compound  symmetry  theory  remark  ΔE_f [eV per atom]
ZnIr2Ti  P4/mmm  SCAN+rVV10  -  -0.77
AlAgSr2  Amm2  PBEsol  -  -0.19
PbPdLa  P6_3mc  r2SCAN  -  -0.80
Rb3KS2  P-4m2  r2SCAN  -  -1.22
Cd2CaCs2Te4  C2/m  HSE06  doubtful: it includes the strain energy of another functional's geometry  -1.13
Nb2Zr2C3  R3m  PET-OMAD-S (machine-learned potential)  -  -0.71
Cu6Ni4ZrHf  Immm  vdW-DF2  -  -0.17
AgSc5S8  F-43m  PBEsol  -  -1.74
Zr3HfAl8  P3m1  AM05  doubtful: it includes the strain energy of another functional's geometry  -0.53
orthorhombic perovskite GaYO3  -  r2SCAN  -  -3.01
SnBaNa2O4  I-42m  r2SCAN  -  -2.07
ordered InAs0.4Sb0.6  I-4m2  r2SCAN  -  -0.28
Nb3TiC2Sn2  P3m1  optB88-vdW  doubtful: it includes the strain energy of another functional's geometry  -0.55
AlCuNiSc  F-43m  HSE06  -  -0.53
PdPtTe4  P2_1/c  r2SCAN+rVV10  -  -0.30
Ca6MgCd3InGa  I4mm  HSE06  -  -0.32